Calculated properties

| Crystal | Case | Theory | Remark | Initial-state chemical shift of the O 1s binding energy from its mean in the defect-free film [eV] | Initial-state oxygen 1s core-electron binding energy minus that of the same atom without the defect [eV] |
|---|---|---|---|---|---|
| amorphous InGaZnO$_4$ with a low mass density of 5.53 g cm⁻³ | O atom (bonded to 2 In and 1 Ga; 2.68 Å from the defect) at an O vacancy holding two H (charge +2; as one H on metal and a hydroxyl; the missing O was bonded to 1 In, 1 Ga and 1 Zn; nearest metals Zn at 1.9 Å, In at 2.1 Å, Ga at 2.7 Å, Zn at 3.4 Å and Zn at 3.4 Å) | DFT (r2SCAN) | not checked against measurements; a learned potential made the glass; without the cell's charged background, about 0.2 eV higher per unit of positive charge; with the core hole its sign may differ | -0.09 | 0.23 |